{"compound": "hexagonal diamond Si", "system": "+0.5% uniaxial strain along [11-20]", "method": "SCC-DFTB (tight binding)", "E(ε) − E(0) [meV atom⁻¹]": 0.255, "uniaxial tensile stress (negative in compression) [GPa]": 0.800}
{"compound": "ordered In0.5Ga0.5N", "space_group": "No. 160", "system": "+3.6% uniaxial strain along [0001], other dimensions held", "method": "DFT-LDA", "E(ε) − E(0) [meV atom⁻¹]": 17.13, "uniaxial tensile stress (negative in compression) [GPa]": 11.23}
{"compound": "Li", "space_group": "No. 229", "system": "+1.6% biaxial strain in the (001) plane, other dimensions held", "method": "MEAM (force field)", "E(ε) − E(0) [meV atom⁻¹]": 2.824, "mean in-plane normal stress in the tension-positive convention [GPa]": 0.843}
{"compound": "Ti2CSn MAX phase", "space_group": "P63/mmc", "system": "-1% uniaxial strain along [0001]", "method": "PET-OMat-S (machine-learned potential)", "E(ε) − E(0) [meV atom⁻¹]": 1.369, "uniaxial tensile stress (negative in compression) [GPa]": -2.807}
{"compound": "face-centered cubic Pd", "system": "-3% biaxial strain in the (001) plane, other dimensions held", "method": "PET-OMat-S (machine-learned potential)", "E(ε) − E(0) [meV atom⁻¹]": 31.07, "mean in-plane normal stress in the tension-positive convention [GPa]": -11.83}
{"compound": "AuGa2", "space_group": "Fm-3m", "system": "+3% biaxial strain in the (001) plane, other dimensions held", "method": "DFT (PBEsol)", "remark": "doubtful", "E(ε) − E(0) [meV atom⁻¹]": 18.52}
{"compound": "2H-SiC", "space_group": "P63mc", "system": "-0.75% biaxial strain in the (10-10) plane", "method": "PBE+D3(BJ)", "E(ε) − E(0) [meV atom⁻¹]": 2.111, "mean in-plane normal stress in the tension-positive convention [GPa]": -4.286}
{"compound": "B2 MgAg", "space_group": "Pm-3m", "system": "+3% biaxial strain in the (001) plane", "method": "PET-MAD-S 1.6 (machine-learned potential)", "E(ε) − E(0) [meV atom⁻¹]": 5.805, "mean in-plane normal stress in the tension-positive convention [GPa]": 1.864}
{"compound": "cubic BaF2", "space_group": "Fm-3m", "system": "+3% uniaxial strain along [110], other dimensions held", "method": "DFT (PBE)", "E(ε) − E(0) [meV atom⁻¹]": 5.825, "uniaxial tensile stress (negative in compression) [GPa]": 2.963}
{"compound": "BN", "space_group": "No. 42", "system": "-1.5% biaxial strain in the (010) plane", "method": "GFN1-xTB (tight binding)", "E(ε) − E(0) [meV atom⁻¹]": 14.62, "mean in-plane normal stress in the tension-positive convention [GPa]": -17.42}
{"compound": "MgO", "space_group": "Fm-3m", "system": "-1.2% biaxial strain in the (111) plane", "method": "SevenNet-0+D3(BJ) (machine-learned potential)", "E(ε) − E(0) [meV atom⁻¹]": 2.877, "mean in-plane normal stress in the tension-positive convention [GPa]": -4.289}
{"compound": "Li3Sb", "space_group": "No. 225", "system": "-2.25% uniaxial strain along [111], other dimensions held", "method": "r2SCAN meta-GGA", "E(ε) − E(0) [meV atom⁻¹]": 3.892, "uniaxial tensile stress (negative in compression) [GPa]": -2.523}
{"compound": "B2AsSb", "space_group": "No. 115", "system": "+3.6% biaxial strain in the (001) plane, other dimensions held", "method": "PBE+D4", "E(ε) − E(0) [meV atom⁻¹]": 33.18, "mean in-plane normal stress in the tension-positive convention [GPa]": 8.732}
{"compound": "cubic InP", "space_group": "No. 216", "system": "-3% uniaxial strain along [001]", "method": "rev-vdW-DF2", "E(ε) − E(0) [meV atom⁻¹]": 3.754, "uniaxial tensile stress (negative in compression) [GPa]": -1.461}
{"compound": "CaC2-I", "system": "-3% uniaxial strain along [110]", "method": "PW91", "E(ε) − E(0) [meV atom⁻¹]": 5.100, "uniaxial tensile stress (negative in compression) [GPa]": -3.389}
{"compound": "rocksalt CaO", "system": "+1.5% uniaxial strain along [001]", "method": "rigid-ion Morse (force field)", "E(ε) − E(0) [meV atom⁻¹]": 2.267, "uniaxial tensile stress (negative in compression) [GPa]": 3.443}
{"compound": "B6P", "space_group": "No. 166", "system": "+1.2% biaxial strain in the (0001) plane", "method": "PET-OMat-S (machine-learned potential)", "E(ε) − E(0) [meV atom⁻¹]": 4.061, "mean in-plane normal stress in the tension-positive convention [GPa]": 6.051}
{"compound": "Al2BP3", "space_group": "No. 156", "system": "-0.8% biaxial strain in the (0001) plane", "method": "PET-OMat-S (machine-learned potential)", "E(ε) − E(0) [meV atom⁻¹]": 1.348, "mean in-plane normal stress in the tension-positive convention [GPa]": -1.534}
{"compound": "zincblende GaAs", "space_group": "No. 216", "system": "-0.5% uniaxial strain along [110]", "method": "DFT (PBE)", "E(ε) − E(0) [meV atom⁻¹]": 0.231, "uniaxial tensile stress (negative in compression) [GPa]": -0.522}
{"compound": "TiSiC2", "space_group": "R3m", "system": "+1.5% biaxial strain in the (0001) plane", "method": "DFT (PBE)", "E(ε) − E(0) [meV atom⁻¹]": 6.188, "mean in-plane normal stress in the tension-positive convention [GPa]": 5.504}
{"compound": "K4ZnAs2", "space_group": "No. 166", "system": "+1% biaxial strain in the (0001) plane", "method": "DFT (PBEsol)", "E(ε) − E(0) [meV atom⁻¹]": 0.705, "mean in-plane normal stress in the tension-positive convention [GPa]": 0.356}
{"compound": "LaAlGe", "space_group": "No. 109", "system": "+1.2% biaxial strain in the (001) plane", "method": "PET-OMAD-S (machine-learned potential)", "E(ε) − E(0) [meV atom⁻¹]": 2.391, "mean in-plane normal stress in the tension-positive convention [GPa]": 1.339}
{"compound": "LiZnP", "space_group": "F-43m", "system": "-1% uniaxial strain along [001]", "method": "DFT-LDA", "E(ε) − E(0) [meV atom⁻¹]": 0.572, "uniaxial tensile stress (negative in compression) [GPa]": -1.271}
{"compound": "ordered Ga0.5Al0.5P0.5Sb0.5", "space_group": "No. 25", "system": "-1.2% uniaxial strain along [010]", "method": "TPSS", "E(ε) − E(0) [meV atom⁻¹]": 1.164, "uniaxial tensile stress (negative in compression) [GPa]": -1.280}
{"compound": "antifluorite K2Te", "system": "+2% biaxial strain in the (001) plane", "method": "r2SCAN meta-GGA", "E(ε) − E(0) [meV atom⁻¹]": 2.817, "mean in-plane normal stress in the tension-positive convention [GPa]": 0.503}
{"compound": "Zn2SSe", "space_group": "P3m1", "system": "-1.5% biaxial strain in the (0001) plane, other dimensions held", "method": "DFT (PBEsol)", "E(ε) − E(0) [meV atom⁻¹]": 6.283, "mean in-plane normal stress in the tension-positive convention [GPa]": -2.740}
{"compound": "SrHgO2", "space_group": "No. 166", "system": "+1.5% biaxial strain in the (0001) plane", "method": "MACE-MPA-0 (machine-learned potential)", "E(ε) − E(0) [meV atom⁻¹]": 2.545, "mean in-plane normal stress in the tension-positive convention [GPa]": 1.255}
{"compound": "low quartz (SiO2)", "system": "+2.4% biaxial strain in the (0001) plane, other dimensions held", "method": "DFT (PBEsol)", "E(ε) − E(0) [meV atom⁻¹]": 2.493, "mean in-plane normal stress in the tension-positive convention [GPa]": 1.687}
{"compound": "AlBN2", "space_group": "No. 160", "system": "+3% biaxial strain in the (0001) plane, other dimensions held", "method": "PET-OMat-S (machine-learned potential)", "E(ε) − E(0) [meV atom⁻¹]": 25.58, "mean in-plane normal stress in the tension-positive convention [GPa]": 15.51}
{"compound": "1T-SnS2", "system": "-0.5% biaxial strain in the (0001) plane", "method": "DFT-LDA", "E(ε) − E(0) [meV atom⁻¹]": 0.554, "mean in-plane normal stress in the tension-positive convention [GPa]": -0.777}
{"compound": "ordered Ga0.5Al0.5N", "space_group": "No. 156", "system": "+3% biaxial strain in the (0001) plane, other dimensions held", "method": "PET-OMAD-S (machine-learned potential)", "E(ε) − E(0) [meV atom⁻¹]": 27.69, "mean in-plane normal stress in the tension-positive convention [GPa]": 12.61}
{"compound": "LiNO3", "space_group": "R-3c", "system": "+2.4% biaxial strain in the (0001) plane, other dimensions held", "method": "DFT (PBEsol)", "E(ε) − E(0) [meV atom⁻¹]": 3.025, "mean in-plane normal stress in the tension-positive convention [GPa]": 2.789}